La$_{2}$Hf$_{2}$O$_{7}$(110) deposited on Li$_{2}$Te(110) by r2SCAN+rVV10 → work per unit area to separate the interface into two free surfaces 0.63 J/m2, smallest cross-interface atomic separation 1.83 Å, interface dipole (ID) -0.65 eV
Ta$_{3}$N$_{5}$(001) deposited on Tm$_{2}$O$_{2}$S(0001) by r2SCAN+rVV10 → work per unit area to separate the interface into two free surfaces 1.38 J/m2, smallest cross-interface atomic separation 2.04 Å, interface dipole (ID) 0.25 eV
V$_{2}$C(010) deposited on ZnO(10-10) by r2SCAN+rVV10 (remark: this method failed a lab check: work of separation) → work per unit area to separate the interface into two free surfaces 3.03 J/m2
HfS$_{2}$(0001) deposited on SrF$_{2}$(111) by r2SCAN+rVV10 → work per unit area to separate the interface into two free surfaces 0.24 J/m2, smallest cross-interface atomic separation 2.99 Å, interface dipole (ID) 0.14 eV
YGe(001) deposited on AlGa$_{3}$N$_{4}$(010) [wurtzite (11-20)] by r2SCAN+rVV10 (remark: this method failed a lab check: work of separation) → work per unit area to separate the interface into two free surfaces 1.56 J/m2
Pnma Sb2Se3(100) on Fm-3m Li2S(110) by r2SCAN+rVV10 → work per unit area to separate the interface into two free surfaces 0.36 J/m2, smallest cross-interface atomic separation 2.63 Å, interface dipole (ID) 0.27 eV
film of Pd(111) on anti-CdI2-type Ta$_{2}$C(01−12) by r2SCAN+rVV10 (remark: this method failed its lab check) → reversible work per unit area to separate the interface into two free surfaces 4.40 J/m2, effective work of adhesion min(W$_{sep}$, 2γ_metal) 3.78 J/m2, Young–Dupré contact angle 0 degrees
Hf(0001) deposited on HgCdTe$_{2}$(001) [zincblende (100)] by r2SCAN+rVV10 (remark: this method failed a lab check: work of separation) → work per unit area to separate the interface into two free surfaces 2.12 J/m2
Zr$_{3}$Ge(110) deposited on WS$_{2}$(0001) by r2SCAN+rVV10 (remark: this method failed a lab check: work of separation) → work per unit area to separate the interface into two free surfaces 2.14 J/m2
LuIr$_{2}$(100) deposited on HoMg(100) by r2SCAN+rVV10 → work per unit area to separate the interface into two free surfaces 4.36 J/m2, smallest cross-interface atomic separation 2.63 Å, work function of LuIr$_{2}$ minus that of HoMg 1.02 eV
TiSi$_{2}$(111) (Fddd) deposited on InSb(110) by r2SCAN+rVV10 (remark: this method failed a lab check: work of separation) → work per unit area to separate the interface into two free surfaces 0.86 J/m2
TiAl$_{3}$(112) deposited on Zn$_{2}$PN$_{3}$(100) by r2SCAN+rVV10 (remark: this method failed a lab check: work of separation) → work per unit area to separate the interface into two free surfaces 2.10 J/m2
Pm-3m FeNi3(110) on P-4m2 InGaAs2(112) [zincblende (110)] by r2SCAN+rVV10 (remark: this method failed a lab check: work of separation) → work per unit area to separate the interface into two free surfaces 2.88 J/m2
Sn(100) deposited on BaAu$_{2}$P$_{4}$(011) by r2SCAN+rVV10 (remark: this method failed a lab check: work of separation) → work per unit area to separate the interface into two free surfaces 1.01 J/m2
AlSb(111)B deposited on Bi$_{4}$Te$_{3}$(10-14) by r2SCAN+rVV10 → work per unit area to separate the interface into two free surfaces 0.78 J/m2, smallest cross-interface atomic separation 2.61 Å, interface dipole (ID) 0.28 eV
CuAlTe$_{2}$(001) deposited on ZnGa$_{2}$O$_{4}$(100) by r2SCAN+rVV10 → work per unit area to separate the interface into two free surfaces 2.17 J/m2, smallest cross-interface atomic separation 1.80 Å, interface dipole (ID) 0.43 eV